{"compound": "GeSnSeTe", "space_group": "R-3m", "method": "PET-OMat-S (machine-learned potential)", "formation energy [eV per atom]": -0.24}
{"compound": "ZnRu4La2Si3", "space_group": "P-4m2", "method": "HSE06", "density of states within about 0.2 eV of the Fermi level [states/eV per atom]": 0.314}
{"compound": "PtIr", "space_group": "P4/nmm", "method": "r2SCAN", "volume [Å³ per atom]": 14.8}
{"compound": "HfIn4O8", "space_group": "C2/m", "method": "LDA", "calculated smallest direct gap [eV]": 1.613}
{"compound": "BaCaAuAs", "space_group": "F-43m", "method": "HSE12s", "calculated smallest direct gap [eV]": 1.217}
{"compound": "CsPN2", "space_group": "Fd-3m", "method": "GAM", "remark": "without LO-TO splitting", "highest zone-center phonon [cm⁻¹]": 1125}
{"compound": "TeO2", "space_group": "C2", "system": "+3% biaxial strain in the (100) plane, other dimensions held", "method": "r2SCAN+SOC", "energy relative to the unstrained cell [meV/atom]": 6.890, "mean in-plane stress, positive in tension [GPa]": 2.125}
{"compound": "AlNa2F5", "space_group": "P4/mmm", "method": "LDA", "remark": "without LO-TO splitting", "highest zone-center phonon [cm⁻¹]": 804}
{"compound": "AlCu2Sr", "space_group": "P63/mmc", "method": "WC", "density of states within about 0.2 eV of the Fermi level [states/eV per atom]": 0.463}
{"compound": "ScKTe2", "space_group": "R-3m", "method": "HISS", "calculated band gap [eV]": 1.95}
{"compound": "Sn2Ag", "space_group": "I4/mcm", "method": "PET-OMat-S (machine-learned potential)", "highest zone-centre vibration of the computed cell [cm⁻¹]": 148.9}
{"compound": "Ge4SnSSe4", "space_group": "R3m", "system": "+2.25% uniaxial strain along [1-100], other dimensions held", "method": "PBEsol", "energy relative to the unstrained cell [meV/atom]": 3.713, "uniaxial stress, positive in tension [GPa]": 2.322}
{"compound": "CoAl2", "space_group": "P4/mmm", "method": "HISS", "calculated band gap [eV]": 0.00}
{"compound": "Au2RbCsO4", "space_group": "Amm2", "method": "r2SCANh", "calculated band gap [eV]": 2.80}
{"compound": "rock-salt TiC", "system": "+1% uniaxial strain along [111]", "method": "TM", "density of states within about 0.2 eV of the Fermi level [states/eV per atom]": 0.145, "energy relative to the unstrained cell [meV/atom]": 1.154, "uniaxial stress, positive in tension [GPa]": 4.088}
{"compound": "In2GeSb2Te7", "space_group": "P-3m1", "method": "rVV10", "calculated band gap [eV]": 0.00}
{"compound": "tetragonal VLaO4", "space_group": "I41/amd", "method": "PBEsol", "mean lattice thermal conductivity at 300 K [W/(m K)]": 7.698, "lattice thermal conductivity across the c axis at 300 K [W/(m K)]": 6.817, "lattice thermal conductivity along the c axis at 300 K [W/(m K)]": 9.460, "mean lattice thermal conductivity at 300 K with a single isotope of each element [W/(m K)]": 7.704}
{"compound": "rhombohedral GdOF", "method": "MACE-MPA-0+D3(BJ) (machine-learned potential)", "volume [Å³ per atom]": 13.9}
{"compound": "Tl3La3Se2STe3", "space_group": "Cm", "method": "HSE06", "calculated smallest direct gap [eV]": 2.348}
{"compound": "Al3RuCo2", "space_group": "P4/mmm", "method": "MACE-MPA-0 (machine-learned potential)", "volume [Å³ per atom]": 12.3}
{"compound": "MgCuP", "space_group": "P63mc", "method": "r2SCAN", "volume [Å³ per atom]": 14.8}
{"compound": "Bi2Mg3CaN6", "space_group": "P1", "method": "PBEsol", "formation energy [eV per atom]": -0.17}
{"compound": "Au2NiIr2", "space_group": "R-3m", "method": "r2SCAN", "lowest optical phonon at the zone centre (negative if imaginary) [cm⁻¹]": 47.14}
{"compound": "LuYLiF7", "space_group": "Amm2", "method": "HSE12", "calculated band gap [eV]": 8.77}